Calculated properties

LDA predicts that Zr3Hf2O10 (space group C2/m) (on the lattice of Zr3Ti2O10) has a harmonic mean of the directional hole effective masses of 0.702 m_0. GGA-PBEsol gives CsCrCl$_{3}$ (space group P6$_{3}$/mmc) a net spin moment of 0.80 μB per atom. PET-OMat-S (machine-learned potential) predicts that Ru$_{2}$Ir$_{5}$Co$_{5}$ (space group P3m1) (+3% biaxial strain in the (10-10) plane) has a volume of 13.6 Å3/atom. GGA-PBE predicts that alpha-GeTe has a lowest optical-branch frequency at the BZ center (negative for an imaginary mode) of 92.73 cm-1. GGA-PBE gives Ti$_{3}$Bi (space group P6$_{3}$/mmc) (+2% biaxial strain in the (0001) plane) an electronic DOS in a window of about ±0.2 eV centered on the Fermi energy of 1.614 states/eV per atom, an energy difference ΔE with respect to the unstrained lattice of 7.392 meV per atom and a mean in-plane stress (negative in compression) of 2.997 GPa. HSE03 gives In$_{3}$As$_{2}$Sb (space group I-4m2) a calculated E$_{g}$ of 0.00 eV. GGA-PBE predicts that GeSiCSn (space group R3m) (-3% biaxial strain in the (0001) plane, other dimensions held) has an electronic DOS in a window of about ±0.2 eV centered on the Fermi energy of 0.076 states/eV per atom, an energy difference ΔE with respect to the unstrained lattice of 26.82 meV per atom and a mean in-plane stress (negative in compression) of -7.781 GPa. PBE0 gives Cu$_{2}$ZnSnS$_{3}$Se (space group C2) (remark: doubtful: it includes the strain energy of another functional's geometry) a configurational energy relative to the ordered P1 structure containing 50% unlike pairs of 0.642 meV per atom. MACE-MPA-0 (machine-learned potential) gives alpha-GeSe (remark: doubtful: it includes the strain energy of another functional's geometry) a ΔH$_{f}$ of -0.23 eV/atom. As measured, it has a formation enthalpy of -50.3 kJ/mol, or -0.26066 eV/atom (298.15 K). SevenNet-0 (machine-learned potential) predicts that Ca$_{2}$RhVO$_{6}$ (space group P4/mmm) (remark: without LO-TO splitting) has a highest Γ-point phonon frequency of 796 cm-1. GGA-PBE gives SnWO$_{5}$ (space group Pm) (at 15 GPa) a volume of 12.3 Å3/atom. PBE+D3(BJ) gives α-MgCl$_{2}$ (+3% biaxial strain in the (0001) plane, other dimensions held) an energy difference ΔE with respect to the unstrained lattice of 10.35 meV per atom and a mean in-plane stress (negative in compression) of 2.391 GPa. PBE0@PBE gives 2H-WSe$_{2}$ a calculated E$_{g}$^dir of 2.854 eV. Experimentally, it has a smallest direct gap of 1.78 eV (2H, single crystal, 117 K, A exciton series limit, n = 2 to 5, thickness above 200 nm, exciton absorption series). GGA-PBEsol predicts that B1 PbTe has a calculated E$_{g}$^dir of 0.611 eV. In experiments on it, the smallest direct gap is 0.32 eV (rocksalt, 300 K, direct). rev-vdW-DF2 predicts that CoNi$_{3}$Si$_{8}$ (space group Cmmm) (remark: doubtful: it includes the strain energy of another functional's geometry) has a ΔH$_{f}$ of -0.39 eV/atom. GGA-PBEsol gives GaScO$_{3}$ (space group P3m1) a harmonic mean of the directional hole effective masses of 1.061 m_0. GGA-PBE gives KNO$_{3}$ (space group Pmmn) (started as P21/m) an E − E(Pnma) of 22.94 meV per atom. GGA-PBEsol predicts that Mg2OS (space group P-6m2) (at 10 GPa) has a calculated E$_{g}$^dir of 1.015 eV. GGA-PBEsol predicts that CoZnTe2 (space group P-4m2) has an a of 4.161 Å, a c-axis length of 5.886 Å, a ρ$_{calc}$ of 6.183 g cm⁻³, an average nearest-neighbor distance of 2.519 Å, a minimum distance from Zn to its nearest neighbors of 2.612 Å and a largest Zn–ligand distance in the first coordination shell of 2.612 Å. SevenNet-l3i5 (machine-learned potential) gives HfVMo$_{2}$ (space group P2/m) a volume of 16.6 Å3/atom. GGA-PBEsol gives cubic Li$_{3}$Bi (space group Fm-3m) a calculated E$_{g}$^dir of 1.091 eV. MACE-MPA-0 (machine-learned potential) gives Na$_{2}$LaNdO$_{4}$ (space group I-4m2) a volume of 16.2 Å3/atom. GLLB-SC gives Li$_{2}$TaNbO$_{6}$ (space group R3) (+1% biaxial strain in the (0001) plane) a harmonic mean of the directional hole effective masses of 2.702 m_0. GGA-PBE predicts that HfSiO4 (space group Cmmm) (on the lattice of TiSiO4) has a calculated E$_{g}$^dir of 1.715 eV.